DFT results

zinc-blende InP [F-43m], S on P's site next to a vacancy of In, charge 0, spin 1, about Cs symmetry, nucleus: In with 4 P at 2.54 to 2.56 Å, 2.55 Å from the atom with the most spin, mean of 2 alike by r2SCAN on HSE06 geometries (remark: the ground state is unsure; the isotropic part lacks core polarization; in a test radical the isotropic part was over 25% off the all-electron value) → Fermi contact hyperfine parameter a of ¹¹⁵In -47.8 MHz, ¹¹⁵In dipolar hyperfine coupling T (A∥ = A$_{iso}$ + 2T) -0.99 MHz
bixbyite indium sesquioxide, Os$_{\mathrm{In}}$ center, charge +1, spin 1, on the In site with 6 O at a mean 2.18 Å, about Ci symmetry, nucleus: In with 6 O at 2.12 to 2.22 Å, 3.83 Å from the atom with the most spin, mean of 4 alike by PBEsol on HSE06 geometries (remark: rough, as it's sensitive to the k-mesh; the isotropic part lacks core polarization) → Fermi contact hyperfine parameter a of ¹¹⁵In 31.3 MHz, ¹¹⁵In dipolar hyperfine coupling T (A∥ = A$_{iso}$ + 2T) 0.77 MHz